When gaseous AsH2(NMe2) (name: (dimethylamino)arsine) is calculated with ωB97X-D3(BJ), the shortest As–H bond length (central atom to ligand) is 1.519 Å, the center-to-ligand d_max(As–H) is 1.537 Å, the r(As-N) is 1.845 Å, the hydrogen–arsenic–hydrogen angle is 92 °, the θ_min(H–As–N) is 95 ° and the maximum H-As-N angle is 99 °.